Ti6GaN (space group R-3), (11-20) surface, 3.8 Å film by DFT-r2SCAN -> γ_surf 2.2 J/m2